ScHf4P5 [No. 166] by r2SCAN → Sc 3d orbital occupancy per atom 1.9, mean energy of the filled scandium 3d states measured from the Fermi level -3.44 eV, Hf 5d orbital occupancy per atom 3.1, P 3p orbital occupancy per atom 3.9, mean energy of the filled phosphorus 3p states measured from the Fermi level -4.29 eV
paracelsian (BaAl2Si2O8) by r2SCAN → O 2p orbital occupancy per atom 5.2, occupied O 2p band center relative to the valence band maximum -2.22 eV